pristine tungsten (110) substrate, surface W atom (bonded to 10 W, and to N and Ta of the adsorbate; 0.2 Å above the adsorbate-free surface's top heavy atom) beside the adsorbed product of the step Ta(NMe2)5 → Ta(NMe2)4* + NMe2*, adsorbate coverage of 0.88 per nm² / r2SCAN+rVV10 (remark: the product may have lower forms) / minimum W–W bond length 2.72 Å / maximum bond distance r_max(W–W) 3.24 Å / length of the W-N bond to the adsorbed species 2.24 Å / length of the W-Ta bond to the adsorbed species 2.82 Å